DFT results

| compound | symmetry | case | functional | remark | result |
|---|---|---|---|---|---|
| hexagonal thallous bromide (11-20) | P63/mmc | slab thickness = 11.2 Å | DFT-HSE06 | - | electron affinity 2.65 eV |
| Fe3Ir | P4/mmm | neutral H interstitial, 32-atom cell | MVS | - | density of states within about 0.4 eV of the Fermi level 0.382 states/eV per atom; spin polarisation near the Fermi level -37.76 %; net spin moment of the cell 77.08 μB; largest spin moment on one atom 3.054 μB |
| orthorhombic As2GeRb2 | Ibam | Sb(As) defect, 1 out of 12 | ωB97X | - | calculated widest gap near the Fermi level 5.456 eV; calculated gap between filled and empty levels 5.456 eV |
| monoclinic MoTe6V2 | C2/m | sheet, 2 monolayers | optB88-vdW | doubtful | density of states within about 0.2 eV of the Fermi level 0.384 states/eV per atom |